{"compound": "Al2SnTe", "space_group": "I-42d", "method": "r2SCAN", "E_form [eV per atom]": -0.2}